Computed values

PBEsol on r2SCAN+rVV10 geometries predicts that a free-standing (101) film of 4 cation layers cut from anatase (I41/amd) TiO2 (2×1 cell, with 2 HF taken up on each face per 39 Å² cell) (remark: not checked against measurements; these methods wrongly put other TiO2 phases below rutile) has an energy relative to the bulk rutile (P42/mnm) phase and free HF at 0 K of -188.9 meV per cation and an energy of the crystal that it was cut from relative to the bulk rutile (P42/mnm) phase of -63.4 meV per cation.